First-principles data

Compound; Space group; Theory; Net magnetic moment [μB/atom]
YIr3GaSi; Imma; r2SCAN; 0.00
hexagonal CsNbSe2; P6_3/mmc, no. 194; r2SCAN; 0.00
orthorhombic HfGeH; Cmcm, no. 63; r2SCAN; 0.00
orthorhombic Zr2Ga3; Fdd2, no. 43; r2SCAN; 0.00
LiSbTe2; Fd-3m; r2SCAN; 0.00
tetragonal CaHgCl4; P4/nbm, no. 125; r2SCAN+rVV10; 0.00
Rh2Ge3Te3; R-3; r2SCAN; 0.00
monoclinic Sn(NH3)2Br2; C2/m, no. 12; r2SCAN+rVV10; 0.00
trigonal BiTe2; P-3m1, no. 164; PBEsol; 0.00
orthorhombic Cs2Hg2BiSb; Pmm2, no. 25; r2SCAN+rVV10; 0.00
tetragonal RhCd2; P4/mmm, no. 123; PBE; 0.00
B1 barium sulphide; -; vdW-DF-cx; 0.00